Simulation summary

Cu$_{3}$Mg$_{2}$VO$_{6}$ (space group C2/m) / HSE06 hybrid DFT / theoretical least direct gap: 1.04 eV
HeZr$_{10}$Si$_{6}$ (space group P$\bar{6}$2m), spin-paired calculation / r2SCAN meta-GGA / density: 5.75 g/cm³ / cohesive energy: 5.69 eV/atom / states at Fermi level: 0.425 per eV per atom